Simulation summary

Q: What does one-shot HSE06 on r²SCAN+rVV10 orbitals and geometries give for a free-standing (-111) film of 5 cation layers cut from monoclinic (P21/c) Hf0.5Zr0.5O2 (Hf and Zr in alternate planes, with 5 H2O taken up on each face per 44 Å² cell) (remark: not checked against measurements)?
A: The energy relative to the bulk monoclinic (P21/c) phase and free H2O at 0 K is -136.9 meV per cation.

Task: estimate the one-shot HSE06 on r²SCAN+rVV10 orbitals and geometries result for a free-standing (010) film of 6 cation layers cut from monoclinic (P21/c) ZrO2 (with 3 H2O taken up on each face per 27 Å² cell) (remark: not checked against measurements).
Answer: energy relative to the bulk monoclinic (P21/c) phase and free H2O at 0 K -105.5 meV per cation

Q: What does one-shot HSE06 on r²SCAN+rVV10 orbitals and geometries give for a free-standing HfO$_2$ slab (parent phase: tetragonal P42/nmc, orientation: (100), cation layers: 8) (hkl in the 3.6 × 3.6 × 5.2 Å cell setting, 2 H$_2$O/37 Å² adsorbed on each face) (remark: not checked against measurements)?
A: The energy relative to the bulk monoclinic (P21/c) phase and free H2O at 0 K is 193.8 meV per cation and the energy of the crystal that it was cut from relative to the bulk monoclinic (P21/c) phase is 155.5 meV per cation.